First-principles data

r²SCAN+U run on rhombohedral MgFeInO4 [R3m] finished: incompressibility = 164 GPa